{"formula": "LiScHf₂O₆", "sg": "R3", "xc": "r2SCAN", "mean electron mass [m_e]": 1.67}
{"formula": "Hf₃GeSn₂", "sg": "P3m1", "xc": "vdW-DF2", "density of states within about 0.4 eV of the Fermi level [states/eV per atom]": 0.925}
{"formula": "NbWSe₄", "sg": "Pm", "xc": "PBEsol+SOC", "density of states within about 0.2 eV of the Fermi level [states/eV per atom]": 0.499}
{"formula": "dicobalt trioxide (Co₂O₃)", "sg": "Cmcm", "xc": "LDA", "remark": "not the ground state", "density of states within about 0.2 eV of the Fermi level [states/eV per atom]": 1.156, "spin polarisation near the Fermi level [%]": -34.53, "largest spin moment on one atom [μB]": 2.452}